Formula & System & Method & Remark & Quadrupole coupling C_Q of ¹⁷O [MHz] & Field-gradient asymmetry η \\
\hline
amorphous InGaZnO4 of low density (5.24 g/cm³) & O atom (bonded to 2 In, 1 Ga and 1 Zn; 2.59 Å from the defect) at an O vacancy holding two H (charge +2; as one H on metal and a hydroxyl; the missing O was bonded to 2 In and 2 Zn; nearest metals In at 2.0 Å, In at 2.2 Å, Zn at 2.2 Å, Zn at 2.3 Å and Ga at 3.4 Å) & r2SCAN meta-GGA & such values missed their lab check; a learned potential made the glass & 2.43 & 0.55 \\